DFT results

[harmonic transition-state theory on RPBE//rev-vdW-DF2] reaction Ru(chd)(CO)₃* → Ru(cyclo[CH₂CHCHCHCHCH])(CO)₃* + H* on Ru(10-15) precovered with 5.9 NH per nm², 1.69 nm² cell, chd: 1,3-cyclohexadiene (remark: the layer rearranges into a higher form than its reference, and a lower one may exist; the search may have missed a lower arrangement of the layer; DFT didn't follow the whole path; may be too fast, as any rise to the separated fragments isn't counted): log10 of the reaction probability per collision from the gas (300 °C, if the layer doesn't block it) = -16.0
[harmonic transition-state theory on optB88-vdW//rev-vdW-DF2] reaction MoH2Cp2* → MoH2(cyclo[CCHCHCHCH])(Cp)* + H* on Mo(321) precovered with 10.8 O per nm², 1.67 nm² cell (remark: the same calculation in rev-vdW-DF2 missed its lab check on clean surfaces' barriers; the barrier may be too low, as DFT didn't follow the whole path; the path may rise further; only an estimate, as no saddle converged; may be too fast, as any rise to the separated fragments isn't counted): log10 of the reaction probability per collision from the gas (300 °C, if the layer doesn't block it) = 0.0